DFT results

According to rev-vdW-DF2, Al(CH₃)₃(ads) → Al(CH₃)₂(ads) + CH₃(ads) on NiAl(100) with Al termination (remark: it probably has a faster way to split; an earlier saddle may be higher) has an Al–C distance in the transition state, breaking bond of 3.02 Å, an absolute value of the transition-state imaginary frequency, frozen slab of 37 cm^-1, a Bader charge on the adsorbate in the transition state (net) of -1.41 e and a ZPE difference between transition state and initial state of -0.01 eV.